First-principles data

amorphous InZnO_x (In/Zn = 1/3), O atom (bonded to 2 In and 2 Zn; to 1 In and 3 Zn without the defect; 2.81 Å from the defect) at an O vacancy holding one H (charge -1; as H on metal; the missing O was bonded to 1 In and 3 Zn; nearest metals Zn at 1.9 Å, Zn at 2.1 Å, Zn at 2.1 Å, In at 2.2 Å and Zn at 3.1 Å) | LAK on r2SCAN geometries (remark: such values missed their lab check; a learned potential made the glass; it may ionize in a larger cell; metals trap two of the electrons, and in HSE06 such forms are almost never as stable as charge +1) | ¹⁷O quadrupole coupling constant (C_Q): -2.94 MHz
Ge dangling bond with two Ge and one O back bonds near the Ge(001)/Al2O3 interface, 0.3 Å into the Ge from interface 2, the lower (001) face of Ge against Al2O3, total charge 0, reaction: Ge-H → H in one of that atom's back bonds | r2SCAN + harmonic transition-state theory (remark: one path at one site in one model; the products have a lower arrangement; only H's modes are counted; no tunnelling; not checked against measurements) | hydrogen/deuterium rate ratio of the back reaction at 125 °C: 1.4 | hydrogen/deuterium rate ratio of the back reaction at 400 °C: 1.4
the reactant complex of the gas-phase protolysis MoCp2Cl2 + HI → MoCpCl2I + CpH, singlet | ωB97X-D3(BJ) | entropy minus the summed entropies of the isolated reactants, all at 1 bar and 298 K: -148.6 J/(mol K) | Cl···H separation in the additional bonding contact between the reactants: 2.06 Å | Cl–H Mayer BO (additional inter-reactant bond): 0.14 | sum of Hirshfeld charges on the atoms of the first reactant: 0.09 e
gaseous BH3(SMe2), name: (dimethyl sulfide)trihydridoboron | binary-encounter-Bethe (BEB) theory on G0W0 levels//ωB97X-D3(BJ) (remark: not checked against measurements) | electron-impact total ionization cross section (TICS) at 12 eV: 0.498 Å² | electron-impact total ionization cross section (TICS) at 15 eV: 1.98 Å² | electron-impact total ionization cross section (TICS) at 20 eV: 5.15 Å² | electron-impact total ionization cross section (TICS) at 30 eV: 9.64 Å² | electron-impact total ionization cross section (TICS) at 50 eV: 12.9 Å² | electron-impact total ionization cross section (TICS) at 70 eV: 13.4 Å²